{"compound": "Rh2BiSb", "space_group": "Amm2", "method": "r2SCAN+rVV10", "calculated density [g/cm3]": 11.75, "energy relative to competing phases [meV per atom]": 186, "E_coh [eV per atom]": 4.43, "DOS at EF [per eV per atom]": 0.57}
{"compound": "BiW2Se2S2BrCl2", "space_group": "P1, No. 1", "method": "r²SCAN", "calculated density [g/cm3]": 6.10, "energy relative to competing phases [meV per atom]": 27, "E_coh [eV per atom]": 4.16}
{"compound": "BeZnSi2As4", "space_group": "P-42c, No. 112", "method": "r²SCAN", "calculated density [g/cm3]": 4.43, "energy relative to competing phases [meV per atom]": 14, "E_coh [eV per atom]": 3.53}
{"compound": "In2Mo2N3", "space_group": "P-6m2, No. 187", "method": "r2SCAN+rVV10", "calculated density [g/cm3]": 8.19, "E_coh [eV per atom]": 4.97, "DOS at EF [per eV per atom]": 0.165}
{"compound": "HfTa3SiB3O16", "space_group": "P-4m2", "method": "r²SCAN", "calculated density [g/cm3]": 7.71, "energy relative to competing phases [meV per atom]": 68, "E_coh [eV per atom]": 7.11}
{"compound": "TiNF", "space_group": "Pmmn", "method": "rev-vdW-DF2", "calculated density [g/cm3]": 3.83, "energy relative to competing phases [meV per atom]": 75}
{"compound": "Y2HfN3", "space_group": "P-3m1, No. 164", "method": "r²SCAN", "calculated density [g/cm3]": 8.20, "energy relative to competing phases [meV per atom]": 41, "E_coh [eV per atom]": 6.77, "DOS at EF [per eV per atom]": 0.16}
{"compound": "BaAu5", "space_group": "P6/mmm", "method": "r²SCAN", "calculated density [g/cm3]": 13.96, "energy relative to competing phases [meV per atom]": -39, "E_coh [eV per atom]": 3.68, "DOS at EF [per eV per atom]": 0.48}
{"compound": "ZrRuTe", "space_group": "F-43m, No. 216", "method": "r2SCAN+rVV10", "calculated density [g/cm3]": 8.61, "energy relative to competing phases [meV per atom]": -61, "E_coh [eV per atom]": 5.89}
{"compound": "SnTe", "space_group": "P213, No. 198", "method": "r2SCAN+rVV10", "calculated density [g/cm3]": 6.24, "energy relative to competing phases [meV per atom]": 36, "E_coh [eV per atom]": 3.23, "measured": "SnTe (Fm-3m): density 6.45 g/cm³ (298 K), cohesive energy 568 kJ/mol, or 2.94 eV per atom (heats of formation)"}
{"compound": "InP", "space_group": "P42/mnm, No. 136", "method": "r2SCAN+rVV10", "calculated density [g/cm3]": 4.51, "energy relative to competing phases [meV per atom]": 79, "E_coh [eV per atom]": 3.37, "measured": "InP (F-43m): cohesive energy 3.48 eV per atom; InP (zincblende, F-43m): density 4.78 g/cm³"}
{"compound": "Hf2Ru5OsAl4", "space_group": "P-3m1, No. 164", "method": "r²SCAN", "calculated density [g/cm3]": 11.00, "energy relative to competing phases [meV per atom]": 34, "E_coh [eV per atom]": 6.28, "DOS at EF [per eV per atom]": 0.65}
{"compound": "Mo2In2C", "space_group": "P63/mmc", "method": "r²SCAN", "calculated density [g/cm3]": 8.68, "energy relative to competing phases [meV per atom]": 54, "E_coh [eV per atom]": 4.78, "DOS at EF [per eV per atom]": 0.38}
{"compound": "Al2Cr3O12", "space_group": "P21/c, No. 14", "method": "r²SCAN", "calculated density [g/cm3]": 2.94, "energy relative to competing phases [meV per atom]": -48, "E_coh [eV per atom]": 5.25}
{"compound": "Ca4AlTaO8", "space_group": "P21/c, No. 14", "method": "r²SCAN", "calculated density [g/cm3]": 4.78, "energy relative to competing phases [meV per atom]": 36, "E_coh [eV per atom]": 6.33}
{"compound": "C54 NbSi2", "method": "r²SCAN", "calculated density [g/cm3]": 5.62, "energy relative to competing phases [meV per atom]": 25, "E_coh [eV per atom]": 5.77, "DOS at EF [per eV per atom]": 0.26, "measured": "NbSi2 (hexagonal, P6222): density 5.6 g/cm³"}